We ran harmonic transition-state theory on optB88-vdW//rev-vdW-DF2 on the reaction cyclo[CH(SiI₃)CHCHCHCH]* → (Cp)* + SiI₃* on Si-terminated NbSi₂(101̄2) (remark: the same calculation in rev-vdW-DF2 missed its lab check on barriers) and found that its log10 of the forward rate constant in s⁻¹ (200 °C) is 6.5, its log10 of the forward rate constant in s⁻¹ (300 °C) is 7.9, its log10 of the forward rate constant in s⁻¹ (400 °C) is 8.9, its log10 of the backward rate constant in s⁻¹ (300 °C, per site at unit coverages) is -0.1 and its log10 of the reaction probability per collision from the gas (300 °C) is -0.1.

We ran harmonic transition-state theory on RPBE//rev-vdW-DF2 on RhCl* + H* -> Rh* + HCl* on rhodium(211) (remark: freeing the products takes more than this barrier; only an estimate, as no saddle converged; a reactant or product has no intact minimum) and found that its log10 of the forward rate constant in s⁻¹ (200 °C, per site at unit coverages) is -3.8, its log10 of the forward rate constant in s⁻¹ (300 °C, per site at unit coverages) is -0.7 and its log10 of the forward rate constant in s⁻¹ (400 °C, per site at unit coverages) is 1.5.

When hydrogen abstraction from H₂O* by acac*, yielding OH* and Hacac*, on Ir(111) (Hacac: acetylacetone (enol), acac: acetylacetonate) is calculated with harmonic transition-state theory on r2SCAN+rVV10//rev-vdW-DF2 (remark: the same calculation in rev-vdW-DF2 missed its lab check on barriers), the log10 of the forward rate constant in s⁻¹ (200 °C, per site at unit coverages) is 8.5, the log10 of the forward rate constant in s⁻¹ (300 °C, per site at unit coverages) is 9.1 and the log10 of the forward rate constant in s⁻¹ (400 °C, per site at unit coverages) is 9.5.

We ran harmonic transition-state theory on r2SCAN+rVV10//rev-vdW-DF2 on the Br-transfer step from adsorbed BBr₂ to the Mo(321) surface, BBr₂* → BBr* + Br* (remark: the same calculation in rev-vdW-DF2 missed its lab check on barriers) and found that its log10 of the forward rate constant in s⁻¹ (200 °C) is 12.3, its log10 of the forward rate constant in s⁻¹ (300 °C) is 12.3, its log10 of the forward rate constant in s⁻¹ (400 °C) is 12.4 and its log10 of the backward rate constant in s⁻¹ (300 °C, per site at unit coverages) is -6.2.

We ran harmonic transition-state theory on optB88-vdW//rev-vdW-DF2 on surface decomposition of CH₃O* to CH₃* + O* on the Si termination of TiSi₂(111) in the C54 phase (remark: the same calculation in rev-vdW-DF2 missed its lab check on barriers) and found that its log10 of the forward rate constant in s⁻¹ (200 °C) is 0.0, its log10 of the forward rate constant in s⁻¹ (300 °C) is 2.4 and its log10 of the forward rate constant in s⁻¹ (400 °C) is 4.1.

We ran harmonic transition-state theory on RPBE//rev-vdW-DF2 on AlH(CH₃)₂I* → AlH(CH₃)₂* + I* on the Al-terminated Al₃Ti(110) surface (remark: a bond is so stretched that an adsorbate may be little more than its pieces; the path may not begin at the reactant's pose) and found that its log10 of the forward rate constant in s⁻¹ (200 °C) is 10.6, its log10 of the forward rate constant in s⁻¹ (300 °C) is 10.8 and its log10 of the forward rate constant in s⁻¹ (400 °C) is 10.9.

We ran harmonic transition-state theory on optB88-vdW//rev-vdW-DF2 on the reaction NiCl* + H* → Ni* + HCl* on Ni(111) (remark: the same calculation in rev-vdW-DF2 missed its lab check on barriers; probably too high; only an estimate, as no saddle converged) and found that its log10 of the forward rate constant in s⁻¹ (200 °C, per site at unit coverages) is -3.0, its log10 of the forward rate constant in s⁻¹ (300 °C, per site at unit coverages) is 0.3 and its log10 of the forward rate constant in s⁻¹ (400 °C, per site at unit coverages) is 2.6.

When the reaction PtF6* + SiH3* → PtF5* + SiH3F* on Si-terminated PtSi(011) (axes b < a < c) is calculated with harmonic transition-state theory on rev-vdW-DF2 (remark: this method missed its lab check on barriers; no saddle, as the path falls straight to the products; further bonds break past the saddle), the log10 of the forward rate constant in s⁻¹ (200 °C, per site at unit coverages) is 7.8, the log10 of the forward rate constant in s⁻¹ (300 °C, per site at unit coverages) is 8.5, the log10 of the forward rate constant in s⁻¹ (400 °C, per site at unit coverages) is 9.0 and the log10 of the backward rate constant in s⁻¹ (300 °C, per site at unit coverages) is -3.2.

We ran harmonic transition-state theory on RPBE//rev-vdW-DF2 on CH₂CHC* → CHCHC* + H* on the Si-terminated Mo₃Si(110) surface and found that its log10 of the forward rate constant in s⁻¹ (200 °C) is 4.5, its log10 of the forward rate constant in s⁻¹ (300 °C) is 6.0, its log10 of the forward rate constant in s⁻¹ (400 °C) is 7.0 and its log10 of the backward rate constant in s⁻¹ (300 °C, per site at unit coverages) is 7.8.

When Al(CH₂CHCH₂)I₂(ads) → Al(CH₂CHCH₂)I(ads) + I(ads) on NiAl(110) with mixed Al/Ni termination is calculated with harmonic transition-state theory on rev-vdW-DF2 (remark: this method missed its lab check on barriers; a bond is so stretched that an adsorbate may be little more than its pieces), the log10 of the forward rate constant in s⁻¹ (200 °C) is 10.4, the log10 of the forward rate constant in s⁻¹ (300 °C) is 10.7 and the log10 of the forward rate constant in s⁻¹ (400 °C) is 10.9.

We ran harmonic transition-state theory on RPBE//rev-vdW-DF2 on the reaction SiCH3* + H* → CH4* + Si* on Si-terminated tetragonal MoSi2(112) precovered with 14.5 O per nm² (lateral cell area: 1.24 nm²) (remark: the surface itself rearranges; the layer rearranges into a higher form than its reference, and a lower one may exist; the layer has a lower arrangement that the search missed; may include a further rebuilding of the surface; a lower minimum lies just before the saddle) and found that its log10 of the forward rate constant in s⁻¹ (200 °C, per site at unit coverages) is -4.1, its log10 of the forward rate constant in s⁻¹ (300 °C, per site at unit coverages) is -1.0 and its log10 of the forward rate constant in s⁻¹ (400 °C, per site at unit coverages) is 1.2.

We ran harmonic transition-state theory on r2SCAN+rVV10//rev-vdW-DF2 on the reaction HCOOH* → HCO* + OH* on Ru(0001) precovered with 1.3 PhEt per nm² (1.59 nm² cell, PhEt: ethylbenzene) (remark: the same calculation in rev-vdW-DF2 missed its lab check on clean surfaces' barriers) and found that its log10 of the forward rate constant in s⁻¹ (200 °C) is 10.8, its log10 of the forward rate constant in s⁻¹ (300 °C) is 11.0 and its log10 of the forward rate constant in s⁻¹ (400 °C) is 11.2.